DFT results

## β-Si3N4 (P63/m), Fe dopant on a Si site, charge +1, spin 5/2, about Cs symmetry, nucleus: N with 2 Si at 1.76 Å and 1 Fe at 2.00 Å, 2.0 Å from the atom with the most spin
HSE06 results
remark: a state with opposed spins is lower; not HSE06's ground state
nitrogen-14 hyperfine interaction tensor eigenvalue closest to zero: 3.08 MHz
principal component of A(¹⁴N) with the second-largest magnitude: 7.49 MHz
largest-magnitude principal value of the ¹⁴N hyperfine tensor: 24.0 MHz
core-polarization contribution to the ¹⁴N isotropic hyperfine coupling constant: -8.04 MHz